First-principles data

r2SCAN predicts that YTiRuSi2 (I-4m2, #119) has a states at the Fermi level of 0.32 per eV per atom. r2SCAN gives Y2FeSi (Amm2, #38) a states at the Fermi level of 0.17 per eV per atom. r2SCAN predicts that Mg5Rh4Au (P4/mmm, #123) has a states at the Fermi level of 0.38 per eV per atom. r2SCAN gives Hf4Ru3Pd (Pmmm, #47) a states at the Fermi level of 0.63 per eV per atom. r2SCAN predicts that HoFe2Si2 (I4/mmm, #139) has a states at the Fermi level of 0.28 per eV per atom. r2SCAN predicts that Y4RhS3 (Cmmm, #65) has a states at the Fermi level of 0.61 per eV per atom. r2SCAN predicts that Ag6Zn2In (C2/c, #15) has a states at the Fermi level of 0.25 per eV per atom. r2SCAN predicts that Sc8PSe4S3 (R-3m, #166) has a states at the Fermi level of 0.48 per eV per atom. r2SCAN gives Na2Au3Si2 (C2/m, #12) a states at the Fermi level of 0.19 per eV per atom. r2SCAN gives BaPt2Al9 (I41/amd) a states at the Fermi level of 0.34 per eV per atom. r2SCAN predicts that Nb12Pt3In (Pmmm, #47) has a states at the Fermi level of 1.17 per eV per atom. r2SCAN predicts that SrIr4Sn6 (I-42m, #121) has a states at the Fermi level of 0.19 per eV per atom. r2SCAN gives La2IrAgAl (P21/m, #11) a states at the Fermi level of 0.74 per eV per atom. r2SCAN predicts that CuNi5S8 (F-43m) has a states at the Fermi level of 0.48 per eV per atom. r2SCAN gives CaScZrPt2 (I-4m2, #119) a states at the Fermi level of 0.76 per eV per atom. r2SCAN predicts that Y2PdSn (P21/m, #11) has a states at the Fermi level of 0.24 per eV per atom. r2SCAN gives TaFeCoAl (F-43m) a states at the Fermi level of 0.26 per eV per atom. r2SCAN gives Ti2MoP2 (P4/mbm) a states at the Fermi level of 0.52 per eV per atom. r2SCAN gives AlB2-type magnesium diboride a states at the Fermi level of 0.22 per eV per atom. r2SCAN gives W3Ir2N (P4132, #213) a states at the Fermi level of 0.72 per eV per atom. r2SCAN predicts that Pd6Ga2Al (P42/mnm, #136) has a states at the Fermi level of 0.31 per eV per atom. r2SCAN gives Fe3Rh12Zn (P4/mmm, #123) a states at the Fermi level of 0.81 per eV per atom. r2SCAN predicts that LaCoSn2 (Cmcm, #63) has a states at the Fermi level of 0.41 per eV per atom. r2SCAN gives Mn2RuN (R3m) a states at the Fermi level of 0.57 per eV per atom. r2SCAN gives Pd4AgTe (P21/m, #11) a states at the Fermi level of 0.46 per eV per atom. r2SCAN predicts that Nb2Fe3Pt (P63/mmc) has a states at the Fermi level of 1.11 per eV per atom. r2SCAN predicts that Ba2Rh5Ge4 (Fmmm, #69) has a states at the Fermi level of 0.52 per eV per atom. r2SCAN predicts that Zr3Mn2Pd (P4/mmm, #123) has a states at the Fermi level of 0.74 per eV per atom. r2SCAN+rVV10 gives Ag6SbBr12 (R-3, #148) a states at the Fermi level of 0.36 per eV per atom. r2SCAN predicts that Ir2FeAl (P4/mmm, #123) has a states at the Fermi level of 0.36 per eV per atom. r2SCAN predicts that La2PtGa (P21/m, #11) has a states at the Fermi level of 0.78 per eV per atom. r2SCAN predicts that TiCuGa (Imma, #74) has a states at the Fermi level of 0.48 per eV per atom.